First-principles data

CuRh3 (P4/mmm) | DFT (PBEsol) | elastic constant C13 199.8 GPa | elastic constant C33 322.0 GPa | elastic constant C44 166.4 GPa | Drude plasma energy (mean over directions) 6.538 eV | Drude plasma energy (in the basal plane) 6.909 eV | Drude plasma energy (along c) 5.724 eV
TiTaWAl (P4mm, tetragonal) | PET-OMat-S (machine-learned potential) (remark: without LO-TO splitting) | highest zone-center phonon frequency 296 cm-1
Ru2Cu3 (I4/mmm, tetragonal) | MACE-MPA-0 (machine-learned potential) (remark: without LO-TO splitting) | highest zone-center phonon frequency 211 cm-1
Sr2SiGeN4 (I-4, tetragonal) | DFT (PBEsol) | formation energy -0.96 eV/atom